{"formula": "amorphous La₂O₃ with one added In atom", "case": "mean over cells' lowest sites", "xc": "PBEsol on r2SCAN geometries", "remark": "not checked against measurements; a learned potential made the glass; charge or spin leaves the guest in some cells; this method may prefer other sites", "transition level above valence band (+1/0) [eV]": 2.69}
{"formula": "IrSi (iridium monosilicide)", "sg": "Pnma, orthorhombic", "case": "Rh diffusion via vacancies, starting from Rh on Si's site and a vacancy of Si, whose lowest pair has Rh moved to Ir's site, axes b < a < c", "xc": "optB86b-vdW on r2SCAN geometries", "remark": "not checked against measurements; an upper bound; activation energies built on it missed their lab check", "migration barrier (along [010]) [eV]": 0.90, "upper bound on the migration barrier (in all three dimensions) [eV]": 2.03, "top of the highest hop in which the guest moves (above the lowest guest-vacancy pair) [eV]": 0.32}
{"formula": "Ge(100)-(2×1) with two H atoms per dimer, one at each end", "case": "C atom (in C4H13N2Si; bonded to 3 H and N; one of 4 alike) of the adsorbed product of the step Ge-H* + SiH(NMe2)3 → Ge-SiH(NMe2)2* + HNMe2, coverage 0.78 per nm²", "xc": "HSE06 ΔSCF on r2SCAN+rVV10 geometries", "remark": "its lab check passed, but had no case like this; the product may have lower forms", "core-level C 1s binding energy (from the vacuum level of the adsorbate-free surface, calibrated to one measured line) [eV]": 290.00}
{"formula": "MgO", "sg": "Fm-3m", "case": "Li on Mg's site next to Na on Mg's site, charge -1, spin 1/2, about Cs symmetry, nucleus: Mg with 6 O at 2.03 to 2.14 Å, 2.03 Å from the atom with the most spin", "xc": "PBEsol on HSE06 geometries", "remark": "HSE06, which gave the structure, may spread the hole too far", "quadrupole coupling eQVzz/h of ²⁵Mg [MHz]": 3.28, "net spin on the atom (in its Voronoi cell) [electrons]": -0.002}
{"formula": "hydroxylated α-Al₂O₃ (0001) with terminal and bridging OH densities of 5.1 and 5.1 nm⁻² respectively", "case": "reaction O-H* + SiH(NMe2)3 → O-SiH(NMe2)2* + HNMe2 (first ligand exchange), 1.37 nm² cell", "xc": "r2SCAN+rVV10", "remark": "not checked against measurements", "adsorption energy before reaction (negative if bound) [eV]": -1.10, "reaction energy (from the separated reactants to the separated products) [eV]": -1.17, "reaction energy (from the separated reactants to the separated products, at the best site found) [eV]": -1.28, "reaction energy (from the separated reactants to the adsorbed products, before desorption) [eV]": -1.60, "desorption energy of the gaseous product [eV]": 0.43}
{"formula": "HfO₂ (hafnium(IV) oxide)", "sg": "Pca2₁, orthorhombic", "case": "Hf-site Mg paired with O-site C, charge +4, at a 4-fold site of O, C1 symmetry, local vibrational mode: the 3rd highest of 4, mostly of atoms other than the defect's C and Mg", "xc": "RPBE at r2SCAN's lattice", "remark": "its lab check passed, but had no case like this", "harmonic wavenumber [cm-1]": 1050}
{"formula": "freestanding ZrO₂ membrane with (011) faces and 8 cation layers, derived from the polar oIII polymorph (Pca2_1)", "case": "polar axis c, with 1 × (O replaced by N on the positive face and O replaced by F on the negative face) per 38 Å² cell", "xc": "r2SCAN+rVV10", "remark": "not checked against measurements; the bare film is only metastable", "energy change from the bare film (per pair of charges put on the faces, taking up HF and NH3 and giving off H2O, negative if favorable) [eV]": 0.002, "change in ionisation energy from the bare film (from the bulk band edge, mean of both faces) [eV]": 0.21}
{"formula": "amorphous HfO₂ film on a monolayer of WSe₂", "case": "O atom (bonded to 4 Hf at 2.12 to 2.26 Å; 2.4 Å from the defect's centre; 6.5 Å into the amorphous HfO2 from the interface) at an O vacancy (charge 0; 4.2 Å into the amorphous HfO2 from the interface) in a stack", "xc": "HSE06 ΔSCF on HSE06+D3(BJ) geometries", "remark": "atoms' shifts narrowly missed their lab check; one small model of the interface", "core-level O 1s binding-energy shift (relative to the mean line inside the amorphous HfO2 without the defect) [eV]": 0.22}
{"formula": "non-crystalline In-Ga oxide of metal composition In:Ga = 3:1", "case": "O atom (neighbours Ga at 1.83 Å (which has 5 O), Ga at 1.99 Å (6 O), In at 2.14 Å (5 O), In at 2.36 Å (5 O); 2.85 Å from the defect) at an O vacancy (charge 0; the missing O was bonded to 4 In; nearest metals In at 1.7 Å, In at 2.3 Å, In at 2.6 Å, In at 2.7 Å and Ga at 2.9 Å), 1 eV broadening, energy scale calibrated to ZnO's measured peak", "xc": "LAK with a full core hole on r2SCAN geometries", "remark": "not checked against measurements; a learned potential made the glass; it may ionize in a larger cell", "peak cross-section of the O K-edge absorption (1st of 3 peaks) [Mb]": 1.01, "peak cross-section of the O K-edge absorption (2nd of 3 peaks) [Mb]": 0.88, "peak cross-section of the O K-edge absorption (3rd of 3 peaks) [Mb]": 0.60}
{"formula": "BAs (boron monoarsenide)", "sg": "F-43m, cubic", "case": "in tension along [211], other stresses relaxed", "xc": "HSE06 on r2SCAN geometries", "remark": "the same calculation in r2SCAN missed its lab check", "ideal tensile strength (estimated at r2SCAN's peak strain) [GPa]": 32.6}
{"formula": "α-cristobalite SiO₂(101) with a single-silanol density of 4.9 nm⁻²", "case": "reaction Ge-O-H* + GaMe3 → Ge-O-GaMe2* + CH4 (next cycle's ligand exchange; following O-H* + GeCl4 → O-GeCl3* + HCl and then O-GeCl3* + H2O → O-GeCl2(OH)* + HCl and then O-GeCl2(OH)* + H2O → O-GeCl(OH)2* + HCl and then O-GeCl(OH)2* + H2O → O-Ge(OH)3* + HCl; the grafted Ge is bonded to one O of the surface), 1.63 nm² cell", "xc": "transition-state theory on RPBE//r2SCAN+rVV10", "remark": "r2SCAN+rVV10 missed its lab check on barriers", "log10 of the rate of crossing the barrier in s⁻¹ (from the gas at 1 Torr, per free site, 100 °C)": -11.2, "log10 of the rate of crossing the barrier in s⁻¹ (from the gas at 1 Torr, per free site, 200 °C)": -8.8, "log10 of the rate of crossing the barrier in s⁻¹ (from the gas at 1 Torr, per free site, 300 °C)": -7.3, "log10 of the rate of crossing the barrier in s⁻¹ (from the gas at 1 Torr, per free site, 400 °C)": -6.2}
{"formula": "reaction Ir(MeCp)(cod)* → Ir(cyclo[C(CH2)CHCHCHCH])(cod)* + H* on Ir(211) precovered with 5.5 H per nm²", "case": "1.82 nm² cell, cod: 1,5-cyclooctadiene", "xc": "rev-vdW-DF2", "remark": "this method missed its lab check on clean surfaces' barriers; the barrier may be far too high, as the path may not begin at the reactant's lowest pose; it binds differently on the clean surface", "energy of the transition state less that on the clean surface, both relative to the gas [eV]": 1.56}
{"formula": "zinc-blende InP", "sg": "F-43m", "case": "Li on In's site, charge -2, Td symmetry", "xc": "HSE06 at r2SCAN's lattice", "mean distance from Li to 4 P neighbours (for the defect's Li, 64-site cell, one k-point) [Å]": 2.454}
{"formula": "amorphous Ga-Zn oxide (Ga:Zn = 1:2)", "case": "Zn atom (bonded to 5 O; 3.72 Å from the defect) at an O vacancy holding two H (charge +2; as one H on metal and a hydroxyl; the missing O was bonded to 1 Ga and 3 Zn; nearest metals Ga at 1.7 Å, Zn at 2.3 Å, Zn at 2.8 Å, Zn at 3.0 Å and Zn at 3.4 Å)", "xc": "r²SCAN", "remark": "not checked against measurements; a learned potential made the glass; without the cell's charged background, about 0.2 eV higher per unit of positive charge; with the core hole its sign may differ", "initial-state Zn 1s binding-energy shift (relative to its element's mean in the defect-free film) [eV]": -0.48, "initial-state Zn 1s binding-energy shift (relative to the same atom without the defect) [eV]": 0.00}
{"formula": "the aqueous cleavage of the Ge-O bond of GeH(SiH3)2-OH (a cluster model of SiGe) by HF", "case": "3 further explicit waters, etchant at 1 mol/L, associative path", "xc": "PBE0-D3(BJ)/SMD//B3LYP-D4", "remark": "this method missed its lab check", "Gibbs energy barrier at 25 °C (largest rise from the reactants or any minimum reached first) [kJ/mol]": 61.9, "log10 of the Eyring rate per bond in s⁻¹ (25 °C, 1 mol/L of etchant)": 2.0}
{"formula": "wurtzite AlN", "sg": "P63mc", "case": "Y on Al's site next to interstitial H, charge -1, Cs symmetry", "xc": "r²SCAN", "mean distance from H to 2 Al neighbours (for the defect's H) [Å]": 1.769, "net spin moment [μB]": 0}